## adsorbate-free MgO(100), etch step SF4(g) → F (on 1 Mg) + SF3 (on 2 Mg and 1 O), with the surface's Mg-O parted (SF4 breaking its S-F bond), 1.41 nm² cell
r2SCAN+rVV10 results
remark: the saddle covers only a later part of the step; charges from the smooth valence density
net Bader charge on the Mg atom involved in the reaction at the transition state: 1.68 e
net Bader charge on the O atom involved in the reaction at the transition state: -1.37 e
net Bader charge on the S atom involved in the reaction at the transition state: 2.33 e
net Bader charge on the F atom involved in the reaction at the transition state: -0.83 e